Formula, System, Method, Remark, Change in electrostatic potential from the vacuum below to the vacuum above [V]
bilayer heterojunction with a ZrS2 top layer and a polar CuGaP2Se6 bottom layer, "√3×√3 on 1×1 cells, rotated by 30°, the polar layer strained to fit, the polar layer's dipole away from ZrS2, which lies on its side without the Cu", optB86b-vdW, not checked against measurements, -0.457
monolayer PtSe2 on a polar monolayer of α-In2Se3-type Al2Se3, "1×1 on 1×1 cells, the polar layer strained to fit, the polar layer's dipole towards PtSe2, which lies on its fourfold side", rev-vdW-DF2, not checked against measurements, 1.571
an α-In2Se3-type monolayer of GaInSeTe2 (Te-Ga-Se-In-Te from the bottom), "the polar form is the one with its fourfold metal below, in the reversed form with its fourfold metal above, on the polar form's lattice", DFT-PBEsol, not checked against measurements, 0.808
monolayer WSe2 on a polar monolayer of α-In2Se3-type Ga2Se3, "2×2 on √3×√3 cells, rotated by 30°, the polar layer strained to fit, the polar layer's dipole away from WSe2, which lies on its sixfold side", r2SCAN+rVV10, not checked against measurements, -1.178